First-principles data

crystal  space group  system  theory  remark  result
Ti2N  P4_2/mnm, tetragonal  interstitial fluorine atom, at 1 bar F2, assuming no compound formation  r²SCAN+rVV10 on rescaled r²SCAN geometries  not checked against measurements; beyond the dilute limit, so only a formal value  log10 of the solubility in F atoms per host atom (100 °C) 35.7; log10 of the solubility in F atoms per host atom (400 °C) 18.0; log10 of the solubility in F atoms per host atom (800 °C) 9.8
Si  -  complex formed by nitrogen at a substitutional site and platinum at a substitutional site, charge 0, spin 1/2, about C1 symmetry, nucleus: Si with 1 Pt at 2.34 Å and 3 Si at 2.35 to 2.40 Å, 2.34 Å from the atom with the most spin  DFT-HSE06  this charge is never the stable one; the isotropic part lacks core polarization  principal ²⁹Si hyperfine value (smallest in size) -33.3 MHz; principal ²⁹Si hyperfine value (middle in size) -35.3 MHz; principal ²⁹Si hyperfine value (largest in size) -55.0 MHz
the reaction CH2CHCCH* → CHCHCCH* + H* on Ru(10-11)  -  -  harmonic transition-state theory on rev-vdW-DF2  this method missed its lab check on barriers  log10 of the forward rate constant in s⁻¹ (200 °C) 10.8; log10 of the forward rate constant in s⁻¹ (300 °C) 11.2; log10 of the forward rate constant in s⁻¹ (400 °C) 11.5; log10 of the backward rate constant in s⁻¹ (300 °C, per site at unit coverages) 7.0; log10 of the reaction probability per collision from the gas (300 °C) 0.0
low-density a-InGaZnO4 (ρ = 5.53 g/cm³)  -  O atom (bonded to 3 In; 3.18 Å from the defect) at an O vacancy (charge 0; the missing O was bonded to 1 In, 1 Ga and 1 Zn; nearest metals Zn at 1.4 Å, Ga at 1.7 Å, In at 1.9 Å, Zn at 2.8 Å and Zn at 3.4 Å)  LAK on r²SCAN geometries  such values missed their lab check; a learned potential made the glass  quadrupole coupling C_Q of ¹⁷O 3.79 MHz
dissociative electron attachment to gas-phase SnF2(OH) yielding SnF(OH)⁻ + F  -  -  PBE0-D3(BJ)//ωB97X-D3(BJ)  not checked against measurements  thermochemical threshold energy at 0 K 1.87 eV
gas-phase dissociative ionization e⁻ + BMe2(OH2) → BMe(OH2) + CH3⁺ + 2 e⁻  -  -  PBE0-D3(BJ)//ωB97X-D3(BJ)  not checked against measurements; a ligand is only loosely held, with no true bond  thermochemical threshold energy at 0 K 13.44 eV
peroxide defect (q = +2) formed by hole self-trapping in amorphous In-Ga oxide with In:Ga = 1:1  -  on atoms up to a few Å from a valence-band-edge O atom initially bound to Ga at 1.88 Å and to In at 2.06 and 2.08 Å, Fermi energy at the conduction band edge, with respect to the perfect film  DFT-r2SCAN  a learned potential made the glass; not checked against measurements, and a related check on crystals missed; one site in one model; the holes would rather be in the valence band  formation energy (charge +2) 3.00 eV
RuBr(CO)4 + Br⁺ + 2e⁻ channel in the electron ionization of gas-phase RuBr2(CO)4  -  -  PBE0-D3(BJ)//ωB97X-D3(BJ)  not checked against measurements  thermochemical threshold energy at 0 K 14.36 eV